First-principles data

According to r2SCAN+rVV10, LaAs2 (space group P21/c) has a band centre from the valence band top (filled shells, As 4p) of -2.61 eV. According to DFT (r2SCAN), tetragonal BaLa (space group P4/nmm) has a net moment of 0.05 μB per atom. At the DFT (r2SCAN) level, rhombohedral Ba2Mg6ZnGa (space group R-3m) shows an interband ε2 (0.5 eV) of 37, an interband ε2 (0.75 eV) of 45, an interband ε2 (1 eV) of 45, an interband ε2 (1.25 eV) of 41, an interband ε2 (1.5 eV) of 34 and an interband ε2 (2 eV) of 23. At the DFT (r2SCAN) level, tetragonal Ho5Au2Bi (space group I4/mcm) shows a colour CIELAB (L*) of 73, a colour CIELAB (a*) of 3, a colour CIELAB (b*) of 8 and a colour CIELAB (C*) of 8. According to DFT (r2SCAN), cubic K2LiZnF6 (space group Fm-3m) has a permittivity at 633 nm (ε1) of 1.2 and a permittivity at 633 nm (ε2) of 0.09. According to r2SCAN+rVV10, Fr3TcO3 (space group P21/m) has a nearest neighbours (Tc–O) of 1.82 Å and a nearest neighbours (Fr–O) of 3.03 Å. According to DFT (r2SCAN), Zr2Au2Zn15 (space group R-3m) has an energy of formation of -0.23 eV per atom. At the DFT (r2SCAN) level, orthorhombic Sc7C2Sb3 (space group Cmmm) shows a mean Bader charge (Sc) of 1.48 e, a mean Bader charge (C) of -2.32 e and a mean Bader charge (Sb) of -1.89 e. According to DFT (r2SCAN), trigonal YBiWO6 (space group P-31c) has an energy above hull of 118 meV/atom, a cohesive energy of 5.96 eV/atom, a density of 7.57 g/cm³ and a formation energy with spin-orbit coupling of -2.399 eV/atom. According to r2SCAN+U, cubic Ba2PaWO6 (space group Fm-3m) has a volume of 15.7 Å³ per atom. According to r2SCAN+rVV10 shifted to the HSE06 gap, orthorhombic Tl2PbSiO4 (space group Pmn21) has a refractive index at long wavelengths of 2.24, an electronic permittivity of 5.04, a refractive index at 589 nm of 2.38, a birefringence at long wavelengths of 0.054, a birefringence at 589 nm of 0.083 and an onset of direct absorption at 1 per μm of 3.16 eV. At the DFT (r2SCAN) level, orthorhombic UFe2B6 (space group Immm) shows an electrons per atom (filled shells, B 2p) of 2.5 and a band centre from the Fermi level (filled shells, B 2p) of -5.45 eV.